{"formula": "YScGaN₃", "sg": "No. 107", "xc": "r2SCAN+rVV10", "remark": "doubtful", "hole mass (harmonic mean over directions) [m_e]": 0.402}